First-principles data

crystal & space group & system & functional & remark & result \\
\hline
Hf$_3$PtS$_8$ & - & two-dimensional structure & HISS & - & E$_{vac}$ − E$_{VBM}$ 7.2 eV \\
YbAu$_2$ & I4/mmm, no. 139 & Y$_\text{Yb}$ defect, on 1 of 9 sublattice sites & DFT-PBEsol & - & DOS within ~0.4 eV of E$_F$ 4.766 states/eV per atom \\
ScZrTiNbC$_4$ & Imma, no. 74 & - & mBEEF & - & DOS within ~0.4 eV of E$_F$ 0.164 states/eV per atom \\
β-V$_2$O$_5$ & - & Ir$_\text{V}$ defect (4-fold site), on 1 of 8 sublattice sites & r2SCAN+D3(BJ) & doubtful & energy of substitution 7.1 eV \\
Nb2Co3Al & P63/mmc & - & MACE-MPA-0 (machine-learned potential) & - & volume per atom 13 Å3/atom \\
SnTe$_2$ & Pa-3, no. 205 & Se$_\text{Te}$ defect, on 1 of 16 sublattice sites & DFT-HSE06 & doubtful: it includes the strain energy of another functional's geometry & energy of substitution -0.1 eV \\
Ta$_2$NbMoS$_8$ & Pmm2, no. 25 & - & DFT (LDA) & - & DOS within ~0.4 eV of E$_F$ 0.567 states/eV per atom \\
Ti$_4$Si$_3$Ge & P2/m, no. 10 & Ti$_\text{Si}^{0}$ defect (site 3 of 3), 32-atom supercell, referenced to the pure elements & PET-OMat-S (machine-learned potential) & - & E$_f$ 0.5 eV \\
RbZnP (11-20) & P6$_3$/mmc, no. 194 & 4.1 Å slab & r2SCAN+D4 & - & electron affinity 1.4 eV \\
Cu$_2$ZnSnSeTe$_3$ & Cm, no. 8 & - & DFT-HSE06 & doubtful & calculated smallest direct gap 0.498 eV \\
1T-ZrTe$_2$ & - & Sn$_\text{Zr}$ defect, on 1 of 9 sublattice sites & DFT-HSE06 & doubtful: it includes the strain energy of another functional's geometry & energy of substitution 3.3 eV \\
SrYCr2O8 & I-4m2 & Mn substituting for Cr (site 2 of 2), 1 in 6 & DFT-r2SCAN & - & a 7.314 Å; lattice constant c 6.303 Å; mean distance between the dopant and its 4 nearest neighbours 1.684 Å; relative change in volume per atom 0.151 % \\